DFT results

## Ge(111) with one H bonded to every outermost Ge atom, etch step (*Ge)SiBr3 + Br(g) → *Ge• + SiBr4(g) (Br• breaking the last Si-Ge back bond, from the Si side), in-plane supercell area: 1.25 nm2
r2SCAN+rVV10 results
remark: its electronic state is in doubt; the gas has taken charge in one state, which semilocal DFT tends to put too low
zero-point correction to the activation barrier from the adsorbed state: 0.00 eV

## (101) face of α-cristobalite SiO2 carrying 4.9 NH2 per nm², etch step (*O)3Si(OH) + H2O(g) + H2O(g) → (*O)2Si(OH)2 + *OH + H2O(g) (H2O breaking the Si-O back bond, with a second H2O as the proton's relay), lateral cell size: 1.63 nm²
r2SCAN+rVV10 results
remark: the surface is metastable, as it has a lower form
ZPE correction to the activation energy from the adsorbed state: -0.09 eV
ZPE correction to the transition-state energy relative to the separated reactants: 0.12 eV
ΔZPE for co-adsorption of both molecules prior to reaction: 0.21 eV
ΔZPE of reaction (isolated reactants to isolated products): 0.10 eV

## bare (110) surface of GaAs, etch step *GaF + F2(g) → *GaF-F + F (on 1 As), where F is shared with Ga (F2 splitting its F-F bond; once the site has reacted with 1 F2), lateral cell size: 1.35 nm²
r2SCAN+rVV10 results
remark: the molecule first splits at other atoms; the saddle covers only a later part of the step
zero-point correction to the activation barrier (from the start of the path): -0.01 eV
ZPE correction to the transition-state energy relative to the separated reactants: 0.03 eV

## bare Cu(100), reaction NH3 → NH2* + H* (dissociative adsorption), 1.01 nm² cell
r2SCAN+rVV10 results
zero-point energy correction to the activation energy from the adsorbed state: -0.21 eV
zero-point energy correction to the transition-state energy relative to the separated reactants: -0.11 eV
ZPE shift of the initial-state adsorption energy (before reaction): 0.09 eV
ZPE contribution to the overall reaction energy, from the separated reactants to the product: -0.11 eV

## clean GaSb(110) surface, reaction Sb(CH3)3(g) → Sb(CH3)2* + CH3* (dissociative adsorption; Sb(CH3)2 goes to the Sb atom and CH3 to the Ga atom) at two bonded surface atoms (bare Ga and bare Sb), 1.58 nm² simulation cell
r2SCAN+rVV10 results
zero-point energy correction to the activation energy from the adsorbed state: -0.07 eV
zero-point energy correction to the transition-state energy relative to the separated reactants: -0.01 eV
ZPE shift of the initial-state adsorption energy (before reaction): 0.06 eV
ZPE contribution to the overall reaction energy, from the separated reactants to the product: 0.02 eV

## hydroxylated β-Ga2O3(010), with 5.8 terminal OH and 5.8 bridging OH per nm², reaction O-H* + O-Ga(OH)2* → (O)2Ga(OH)* + H2O (condensation; following O-H* + GaMe3 → O-GaMe2* + CH4 and then O-GaMe2* + H2O → O-GaMe(OH)* + CH4 and then O-GaMe(OH)* + H2O → O-Ga(OH)2* + CH4; the grafted Ga is bonded to one O and one OH of the surface), 1.37 nm² cell
r2SCAN+rVV10 results
ZPE correction to E_a: -0.09 eV

## β-phase Si3N4(0001) with 6.0 Si-H and 6.0 NH per square nanometre, etch step (*N)2(*NH)SiH + H2O(g) → (*N)2SiH(OH)···*NH2 (H2O adding across the Si-N back bond (to *NH)), lateral cell size: 1.50 nm²
r2SCAN+rVV10 results
ZPE correction to the activation energy from the adsorbed state: -0.06 eV
ZPE correction to the transition-state energy relative to the separated reactants: 0.02 eV
zero-point energy term in the adsorption energy of the pre-reaction complex: 0.08 eV
ZPE(product) − ZPE(separated reactants): 0.17 eV

## hydroxylated α-Al2O3(0001), with 15.3 bridging OH per nm², reaction O-H* + B(OEt)3 → O-B(OEt)2* + EtOH (first ligand exchange), 1.37 nm² cell
r2SCAN+rVV10 results
zero-point energy correction to the activation barrier from the adsorbed state: -0.15 eV
zero-point energy correction to the transition-state energy relative to the separated reactants: -0.15 eV
ZPE(adsorbed pre-reaction complex) − ZPE(separated reactants): 0.01 eV
ΔZPE (separated reactants → separated products): -0.04 eV

## InN(0001):H, reaction Ga(C2H5)3(g) + H* → Ga(C2H5)2* + C2H6(g) (exchange with a surface group; the molecule's C atom bonds to the surface group's H atom, and the rest of the molecule stays on the surface) at a surface In atom, H adatoms at 0.75 per surface atom, 1.30 nm² cell
r2SCAN+rVV10 results
zero-point energy correction to the activation energy from the adsorbed state: 0.00 eV
zero-point energy correction to the transition-state energy relative to the separated reactants: 0.01 eV
ZPE shift of the initial-state adsorption energy (before reaction): 0.01 eV
ΔZPE of reaction (separated reactants → separated products): 0.11 eV

## (01-12) facet of InF3, ligand transfer F* + GaCl3 → Cl* + GaFCl2, which hands Cl to a top In atom (originally bonded to 6 F), in-plane supercell area: 1.17 nm2
r2SCAN+rVV10 results
zero-point correction to the activation barrier from the adsorbed state: 0.00 eV
zero-point energy correction to the transition-state energy, relative to the separated reactants: 0.04 eV
zero-point energy change upon adsorption prior to reaction: 0.04 eV
ΔZPE of reaction (separated reactants → separated products): 0.00 eV

## (100)-oriented Si0.5Ge0.5 with a 2×1 surface whose dimer atoms each carry one Cl, etch step (*Si)2SiCl2 + HCl(g) → (*Si)SiCl3 + *SiH (HCl breaking the Si-Si back bond; once the site has reacted with 1 Cl2), initial d(Si–Cl) = 2.04 and 2.06 Å, d(Si–Si) = 2.33 and 2.33 Å at the reacting Si, 2.33 Å bond cleaved, 1.22 nm² supercell
r2SCAN+rVV10 results
remark: includes the strain of a crowded layer; one random arrangement of the alloy
ZPE correction to the activation energy from the adsorbed state: -0.08 eV
ZPE correction to the transition-state energy relative to the separated reactants: -0.06 eV
zero-point energy term in the adsorption energy of the pre-reaction complex: 0.03 eV
ZPE(product) − ZPE(separated reactants): 0.07 eV

## hydroxylated m-HfO2(-111) with 2.3 terminal and 2.3 bridging OH groups per nm², reaction O-H* + MoCl5 → O-MoCl4* + HCl (first ligand exchange), 1.31 nm² simulation cell
r2SCAN+rVV10 results
remark: other bonds change too
zero-point energy correction to the activation energy from the adsorbed state: -0.20 eV
ZPE shift of the initial-state adsorption energy (before reaction): 0.08 eV

## β-ZrF4(100) with one additional formula unit of ZrF4, ligand transfer F* + AlCl(CH3)2 → Cl* + AlF(CH3)2, which hands Cl to the added Zr atom (originally bonded to 6 F; already with 1 Cl in place of as many F), in-plane supercell area: 1.54 nm2
r2SCAN+rVV10 results
zero-point correction to the activation barrier from the adsorbed state: -0.01 eV
zero-point energy correction to the transition-state energy, relative to the separated reactants: 0.05 eV
zero-point energy change upon adsorption prior to reaction: 0.06 eV
ΔZPE of reaction (separated reactants → separated products): 0.00 eV

## bare aluminum (111) facet, etch step CF4(g) → CF2 (on 1 Al) + 2 F (each on 1 Al) (CF4 breaking its C-F bond), in-plane supercell area: 1.10 nm2
r2SCAN+rVV10 results
zero-point correction to the activation barrier from the adsorbed state: -0.08 eV
zero-point energy correction to the transition-state energy, relative to the separated reactants: -0.07 eV
zero-point energy change upon adsorption prior to reaction: 0.01 eV
ZPE(product) − ZPE(separated reactants): -0.12 eV

## Ni(111) with 1.2×10¹⁴ cm⁻² I adsorbed on the terrace, etch step *NiI + *I → NiI2(g) (the Ni is an adatom, and takes I from the terrace), in-plane supercell area: 0.83 nm2
r2SCAN+rVV10 results
ZPVE correction to the reaction barrier: -0.01 eV

## clean (111) surface of silicon in its 2×2 adatom reconstruction, reaction GeH3SiH3(g) → GeH3* + SiH3* (dissociative adsorption; GeH3 goes to the Si adatom and SiH3 to the Si rest atom) at an adatom and the nearest rest atom (bare Si and bare Si), 1.54 nm² simulation cell
r2SCAN+rVV10 results
zero-point energy correction to the activation energy from the adsorbed state: -0.02 eV
zero-point energy correction to the transition-state energy relative to the separated reactants: -0.01 eV
ZPE shift of the initial-state adsorption energy (before reaction): 0.01 eV
ZPE contribution to the overall reaction energy, from the separated reactants to the product: 0.05 eV

## clean platinum (111) surface, reaction W(CO)6 → W(CO)5* + CO* (dissociative adsorption), 1.07 nm² simulation cell
r2SCAN+rVV10 results
remark: its electronic state is in doubt
zero-point energy correction to the activation energy from the adsorbed state: -0.01 eV
zero-point energy correction to the transition-state energy relative to the separated reactants: -0.01 eV
ZPE shift of the initial-state adsorption energy (before reaction): 0.00 eV
ZPE contribution to the overall reaction energy, from the separated reactants to the product: -0.04 eV